G₀W₀@r2SCAN predicts that YAl3N4 (space group Pmc2_1) (start: r²SCAN) has a minimum over k of E_c(k) − E_v(k) in r2SCAN-based G0W0 of 4.41 eV and a G₀W₀/r²SCAN gap difference E_g(direct) − E_g(fundamental) of 0.12 eV.
G₀W₀@r2SCAN gives ScWO4Cl (space group P4/nmm) a minimum over k of E_c(k) − E_v(k) in r2SCAN-based G0W0 of 6.30 eV and a G₀W₀/r²SCAN gap difference E_g(direct) − E_g(fundamental) of 0.00 eV.